First-principles data

* orthorhombic Ba2ZrTiO6 (Pmm2, no. 25), under uniaxial strain of -0.75% in the [001] direction: GGA-PBEsol ΔE vs. the undeformed cell 0.565 meV per atom, axial stress under uniaxial loading (tensile positive) -1.498 GPa
* rhombohedral BiSb3SeTe5 (R3m, no. 160), (0001) biaxial strain, ε = -2%: PBE+D3(BJ) ΔE vs. the undeformed cell 5.877 meV per atom, average in-plane stress (tensile positive) -1.542 GPa
* KYAg10 (P6/mmm), +1.6% uniaxial strain along [1-100], other dimensions held: PET-OMAD-S (machine-learned potential) ΔE vs. the undeformed cell 1.768 meV per atom, axial stress under uniaxial loading (tensile positive) 1.723 GPa
* monoclinic SnGeSi2O8 (Pm, no. 6), under uniaxial strain of +0.8% in the [001] direction: MACE-MPA-0 (machine-learned potential) ΔE vs. the undeformed cell 0.427 meV per atom, axial stress under uniaxial loading (tensile positive) 1.800 GPa